- antiparallel bilayer of H-WTe2 on HfS2 midway between AbC AcA and AbC BaB stacking, bottom-up stacking notation, uppercase anions, strained into a commensurate 1×1 cell: r2SCAN+rVV10 (remark: not checked against measurements; rough, as the gap is nearly or fully closed) energy relative to AbC AcA stacking 26.47 meV per unit cell, interlayer spacing between the facing atomic planes 3.431 Å, electrostatic potential step (vacuum above minus below) 274.7 mV